Calculated properties

HSE06 hybrid DFT run on BaSrZr2O6 (R3) (remark: doubtful: it includes the strain energy of another functional's geometry) finished: E_mix (ref. SrZrO3 and BaZrO3, both R-3) = 1.614 meV/atom
SG4 run on cubic PtBa4 (Pm-3m) finished: lowest Γ-point phonon frequency excluding acoustic modes (imaginary reported as negative) = 41.93 cm-1
HSE06 hybrid DFT run on MgZnCdS3 (P1) finished: polycrystalline shear wave velocity = 2.544 km s⁻¹, Debye temperature (elastic) = 300.7 K
r2SCAN meta-GGA run on cubic Ag2P (Fm-3m) finished: lattice parameter a = 6.056 angstrom, ρ = 7.377 g/cm3, average nearest-neighbor distance = 2.622 angstrom, average bond length from Ag to its 4 closest atoms = 2.622 angstrom
GGA-PBEsol run on monoclinic LuY3B4 (Cm) finished: incompressibility = 72 GPa
GGA-PBEsol run on In6P3AsSb2 (P3m1), -1% uniaxial strain along [1-100] finished: lowest Γ-point phonon frequency excluding acoustic modes (imaginary reported as negative) = 24.26 cm-1
r2SCAN meta-GGA run on B3AlSb3As (Amm2), at 1.5 GPa (remark: without LO-TO splitting) finished: top zone-centre optical mode = 608 cm-1
PBEsol on HSE06 bands+SOC run on tetragonal ordered Sc0.5In0.5N (I41/amd) finished: one-third of the trace of the electron mobility tensor at 300 K = 804.9 cm²/(V s), electron mobility (⊥ c, 300 K) = 616.1 cm²/(V s), mobility of electrons parallel to the c axis at T = 300 K = 1182 cm²/(V s), 300 K electron mobility averaged within the strain plane = 616.1 cm²/(V s), μe,⊥(300 K) along the strain-plane normal = 1182 cm²/(V s)